Li-In compound Li₂In₃ [I4₁/amd]
functional: r2SCAN meta-GGA
net magnetic moment μ: 0.0 μ_B/atom

SiB₂O₅ [C2]
functional: r²SCAN+rVV10
net magnetic moment μ: 0.0 μ_B/atom

lanthanum bismuth tantalum oxide (LaBiTa₂O₈) [P1]
functional: r²SCAN+rVV10
net magnetic moment μ: 0.0 μ_B/atom

zirconium germanide (Zr₃Ge₂) [P4/mbm]
functional: r2SCAN meta-GGA
net magnetic moment μ: 0.0 μ_B/atom

Ga2AsSeBr [Pmn21]
functional: HSE06 hybrid DFT
net magnetic moment μ: 0.0 μ_B/atom

cadmium telluride
functional: vdW-DF3-opt2
net magnetic moment μ: 0.0 μ_B/atom

Be₄PN₂ [Fd3̄m]
functional: r2SCAN meta-GGA
remark: the magnetic order is undecided
net magnetic moment μ: 0.1 μ_B/atom

nickel aluminum germanide (Ni₂Al₂Ge) [P3̄m1]
functional: r2SCAN meta-GGA
net magnetic moment μ: 0.0 μ_B/atom

SrBiO₂I [I4mm]
functional: HSE06 hybrid DFT
net magnetic moment μ: 0.0 μ_B/atom

Hf₃O₄F₄ [Cmmm]
functional: HSE06 hybrid DFT
net magnetic moment μ: 0.0 μ_B/atom

thorium diarsenide [P4/nmm]
functional: DFT-LDA
net magnetic moment μ: 0.0 μ_B/atom

NbNS [Pmmn]
functional: r2SCAN meta-GGA
net magnetic moment μ: 0.0 μ_B/atom

tantalum tungsten arsenide (TaWAs₄) [Cm]
functional: DFT-LDA
net magnetic moment μ: 0.0 μ_B/atom

LaRu₂GeSi [I4mm]
functional: r2SCAN meta-GGA
net magnetic moment μ: 0.0 μ_B/atom

PrThB4C4 [P4/m]
functional: r2SCAN meta-GGA
remark: 4f moments left out
net magnetic moment μ: 0.0 μ_B/atom

RbMn₂PSe [I4mm]
functional: r²SCAN+rVV10
net magnetic moment μ: 0.0 μ_B/atom